{"formula": "monoclinic gallia", "case": "C–Sn complex (CO–SnGa), charge 0, spin 1/2, on the Ga site with 6 O at a mean 2.00 Å and the O site with 3 Ga at a mean 1.87 Å, about Cs symmetry, nucleus: Ga with 3 O at 1.86 to 1.89 Å and 1 C at 1.87 Å, 1.87 Å from the atom with the most spin, mean of 2 alike", "xc": "r2SCAN on HSE06 geometries", "remark": "this charge is never the stable one; the isotropic part lacks core polarization; in a test radical the isotropic part was over 25% off the all-electron value", "isotropic ⁶⁹Ga hyperfine coupling a [MHz]": -183, "axial ⁶⁹Ga hyperfine coupling b (A∥ = a + 2b) [MHz]": 6.05}
{"formula": "(1̄11) facet of monoclinic HfO₂ hydroxylated to 2.3 terminal and 2.3 bridging OH sites per nm²", "case": "band of the skeletal bend at C bonded to Mo and O (mixed with the skeletal bend at Mo bonded to five C and O; the 2nd highest in wavenumber of 4 such; one mode per cell) at the reacting site after the step Mo(CO)6 → Mo(CO)5* + CO, cell covering 1.3 square nanometres", "xc": "rev-vdW-DF2", "remark": "not checked against measurements; the product may have lower forms", "infrared intensity (per cell, field normal to the surface) [km/mol]": 6.6}
{"formula": "amorphous InGaZnO_x (In/Ga/Zn molar ratio 3/1/1)", "case": "O atom (bonded to 2 In and 2 Zn; 2.96 Å from the defect) at an O vacancy (charge 0; the missing O was bonded to 3 In and 1 Zn; nearest metals In at 2.0 Å, In at 2.1 Å, Zn at 2.5 Å, In at 2.7 Å and Zn at 2.9 Å)", "xc": "r²SCAN", "remark": "such values missed their lab check; a learned potential made the glass; it may ionize in a larger cell", "quadrupole coupling C_Q of ¹⁷O [MHz]": 3.08, "field-gradient asymmetry η": 0.87}
{"formula": "bare Ir(111)", "case": "P atom (bonded to 3 Cl, and to Ir of the surface) of intact adsorbed PCl3, coverage 0.98 per nm²", "xc": "r2SCAN+rVV10", "remark": "at best metastable, as a reacted form is lower", "bond length P-Cl [Å]": 2.04, "bond length P-Ir (to the surface) [Å]": 2.16, "height above the adsorbate-free surface's top heavy atom [Å]": 2.3}
{"formula": "HfF₄(g) + 4/3 Si₃H₈(g) → HfSi₂(s) + 2 SiF₂(g) + 16/3 H₂(g)", "xc": "r2SCAN+rVV10//rev-vdW-DF2", "remark": "this method missed its lab check, putting depositions too far uphill", "electronic reaction energy [eV]": 2.52, "reaction free energy with each gas at 1 bar (200 °C) [eV]": -0.33, "reaction free energy with each gas at 1 bar (300 °C) [eV]": -0.87, "reaction free energy with each gas at 1 bar (400 °C) [eV]": -1.40}
{"formula": "the reactant complex of the gas-phase protolysis Ga(C2H5)2(NH2) + NH3 → Ga(C2H5)(NH2)2 + C2H6", "case": "singlet", "xc": "ωB97X-D3(BJ)", "Ga-C distance (bond that the reaction breaks) [Å]": 1.99, "Ga-C Mayer bond order (bond that the reaction breaks)": 1.01, "H-N distance (bond that the reaction breaks) [Å]": 1.01, "H-N Mayer bond order (bond that the reaction breaks)": 0.97, "Ga-N distance (bond that the reaction forms) [Å]": 2.19, "Ga-N Mayer bond order (bond that the reaction forms)": 0.38}
{"formula": "low-cristobalite SiO₂(101) (single-silanol coverage: 4.9 nm⁻²)", "case": "band of the O-H stretch of weakly hydrogen-bonded OH bonded to Si (the lower in wavenumber of 2 such; 4 modes per cell) at the reacting site after the step O-SiMe3* + BCl3 → O-BCl2* + SiMe3Cl (earlier: SiMe3(NMe2) binds at O-H and loses NMe2 as HNMe2), cell covering 1.6 square nanometres", "xc": "rev-vdW-DF2", "remark": "such values missed their lab check in r2SCAN+rVV10; the product may have lower forms", "harmonic wavenumber (intensity-weighted mean) [cm-1]": 3607}
{"formula": "surface reaction Al(CH₃CH(CH₂)CH₃)(Me-amd)(ads) → Al(Me-amd)(ads) + CH₃CH(CH₂)CH₃(ads) on RuAl(110) (Al/Ru termination)", "case": "Me-amd: N,N'-dimethylacetamidinate", "xc": "optB88-vdW//rev-vdW-DF2", "remark": "the same calculation in rev-vdW-DF2 missed its lab check", "activation barrier from the adsorbed reactant [eV]": 0.39}
{"formula": "decomposition of Al(CH₃)₂Cl* to Al(CH₃)Cl* + CH₃* on CH₃-covered Al/Rh-terminated RhAl(110) at 7.9 CH₃/nm²", "case": "1.01 nm² of surface per periodic cell", "xc": "harmonic transition-state theory on RPBE//rev-vdW-DF2", "remark": "may be too fast, as any rise to the separated fragments isn't counted; the reactant is unbound in this method, so this means little", "log10 of the forward rate constant in s⁻¹ (200 °C)": -30.6, "log10 of the forward rate constant in s⁻¹ (300 °C)": -23.6, "log10 of the forward rate constant in s⁻¹ (400 °C)": -18.6}
{"formula": "alpha-Al2O3", "sg": "R-3c", "case": "Li on Al's site, charge -1, spin 1/2, about C1 symmetry, nucleus: O with 4 Al at 1.87 to 2.01 Å, 2.49 Å from the atom with the most spin", "xc": "DD-PBE0 on HSE06 geometries", "isotropic ¹⁷O hyperfine coupling a [MHz]": -18.1, "axial ¹⁷O hyperfine coupling b (A∥ = a + 2b) [MHz]": -17.1, "quadrupole coupling eQVzz/h of ¹⁷O [MHz]": -1.13, "net spin on the atom (in its Voronoi cell) [electrons]": 0.094}
{"formula": "cleavage of the Y–O bond by aqueous HF₂⁻ in the YF₂(H₂O)-OY(OH)₂(H₂O) cluster model of Y₂O₃", "case": "with 3 extra explicit water molecules and 1 M etchant, route where the new group first attaches to the metal", "xc": "ωB97M-V/C-PCM//B3LYP-D4", "remark": "this method missed its lab check; includes the metal's uptake of water; the metal may hold too few waters; forms with a further bridge, which can be much lower, were left out", "Gibbs energy of the product complex relative to the separated reactants (25 °C) [kJ/mol]": -186.4}
{"formula": "gallium(III) nitride (GaN)", "case": "Fe–Zn complex (FeGa–ZnGa), charge 0, spin 2, about C1 symmetry, nucleus: Ga with 4 N at 1.94 to 1.99 Å, 3.19 Å from the atom with the most spin", "xc": "DD-PBE0 on HSE06 geometries", "remark": "the isotropic part lacks core polarization", "isotropic ⁶⁹Ga hyperfine coupling a [MHz]": 12.7, "axial ⁶⁹Ga hyperfine coupling b (A∥ = a + 2b) [MHz]": 0.49}
{"formula": "an In vacancy near the interface of Al2O3 on In0.5Ga0.5As(110)", "case": "7.0 Å into the In0.5Ga0.5As from interface 2, the lower (110) face of In0.5Ga0.5As against Al2O3, at a site bonded to 4 As", "xc": "HSE", "remark": "one site in one model; the defect moves or rebonds away from this site; this method missed its lab check; includes rebonding", "mass-weighted displacement ΔQ between the charge states (+1/-2) [amu^½ Å]": 23.6}
{"formula": "reaction Ta(NH2)Cp(CO)2* → TaCp(NH)(CO)2* + H* on N-terminated ε-TaN(10-11)", "xc": "harmonic transition-state theory on optB88-vdW//rev-vdW-DF2", "remark": "the same calculation in rev-vdW-DF2 missed its lab check on barriers", "log10 of the forward rate constant in s⁻¹ (200 °C)": 9.1, "log10 of the forward rate constant in s⁻¹ (300 °C)": 9.7, "log10 of the forward rate constant in s⁻¹ (400 °C)": 10.1, "log10 of the backward rate constant in s⁻¹ (300 °C, per site at unit coverages)": -0.8}
{"formula": "the gas-phase ligand exchange SiH2I2 + Si(CH3)3(N(CH3)2) → SiHI2N(CH3)2 + SiH(CH3)3", "xc": "transition-state theory with Eckart tunneling on r2SCAN-D4//ωB97X-D3(BJ)", "remark": "not checked against measurements", "log10 of the rate constant in cm³ molecule⁻¹ s⁻¹ (100 °C, high-pressure limit)": -29.7, "log10 of the rate constant in cm³ molecule⁻¹ s⁻¹ (200 °C, high-pressure limit)": -27.0, "log10 of the rate constant in cm³ molecule⁻¹ s⁻¹ (300 °C, high-pressure limit)": -25.2, "log10 of the rate constant in cm³ molecule⁻¹ s⁻¹ (400 °C, high-pressure limit)": -23.9}
{"formula": "[Ga(C₁₀H₁₂N₂O₈)(OH)]²⁻ dianion in the aqueous phase", "case": "distorted octahedral, singlet, ligand bound by 2 amine N and 3 carboxyl O; ligand, in any protonation state: ethylenediaminetetraacetate", "xc": "B3LYP-D4/C-PCM with no outer waters", "shortest bond length from Ga to the ligand's carboxyl O [Å]": 1.992, "longest bond length from Ga to the ligand's carboxyl O [Å]": 2.019, "shortest bond length from Ga to the ligand's amine N [Å]": 2.176, "longest bond length from Ga to the ligand's amine N [Å]": 2.206, "bond length from Ga to hydroxide [Å]": 1.873}